DFT results

## Nb2OF5 (space group I4/mmm), (110) surface, slab: large
RPBE results
E_ads(H) from RPBE: -0.37 eV

## In₅PdPr(112) (space group P4/mmm)
RPBE results
E_ads(H) from RPBE: 0.15 eV

## TiCoSi (space group Pnma), (101) surface
RPBE results
E_ads(H) from RPBE: -0.87 eV

## InMo3Se3 (space group P63/m), (10-10) surface
RPBE results
remark: relaxed again to a volume 9% larger than its try's
E_ads(H) from RPBE: 0.35 eV
E_ads of OH (RPBE): -0.462 eV
ΔE(*H) − ΔE(*OH) (GGA-RPBE): 0.81 eV

## Pd7Se4 (space group P21212), (001) surface
RPBE results
E_ads(H) from RPBE: -0.16 eV
E_ads(S) from RPBE: -0.22 eV
DFT-RPBE ΔΔE_ads(H − S): 0.07 eV

## Fe8Al (space group I4/mmm), (110) surface
RPBE results
E_ads(H) from RPBE: -0.605 eV
E_ads of CO (RPBE): -1.61 eV
ΔE(*H) − ΔE(*CO) (GGA-RPBE): 1.01 eV

## AlHf3N2 (space group P63/mmc), (10-10) surface
RPBE results
E_ads(H) from RPBE: -0.73 eV

## VTiO₃(112̄0) (space group R3̄), slab: large
RPBE results
E_ads(H) from RPBE: -0.39 eV
E_ads(N) from RPBE: -0.74 eV
DFT-RPBE ΔΔE_ads(H − N): 0.35 eV

## Pd4Zn (space group R-3m), (0001) surface
RPBE results
E_ads(H) from RPBE: -0.47 eV
E_ads(S) from RPBE: -1.546 eV
DFT-RPBE ΔΔE_ads(H − S): 1.08 eV

## Zr₃InN₂(101̄0) (space group P6₃/mmc)
RPBE results
E_ads(H) from RPBE: -0.58 eV

## CaPt5As (space group R-3)
RPBE results
remark: −0.79 eV on another face
E_ads(H) from RPBE: -0.33 eV

## Mg2FeIr5B2 (space group P4/mbm), (110) surface
RPBE results
E_ads(H) from RPBE: -0.76 eV
E_ads(O) from RPBE: -0.42 eV
DFT-RPBE ΔΔE_ads(H − O): -0.33 eV

## RuO2 (space group Pa-3), (111) surface
RPBE results
E_ads(H) from RPBE: -0.80 eV
E_ads of CO (RPBE): -1.002 eV
ΔE(*H) − ΔE(*CO) (GGA-RPBE): 0.20 eV

## eta-Hf3N2 (space group R-3m), (01-15) surface
RPBE results
E_ads(H) from RPBE: -1.22 eV

## CuZr₂As(100) (space group P2₁/m)
RPBE results
E_ads(H) from RPBE: -0.44 eV
E_ads(Cl) from RPBE: -1.71 eV
DFT-RPBE ΔΔE_ads(H − Cl): 1.27 eV

## Au₂HgSiSe₂S₂(100) (space group C2)
RPBE results
remark: relaxed again to a b axis 14% longer than its try's
E_ads(H) from RPBE: 0.84 eV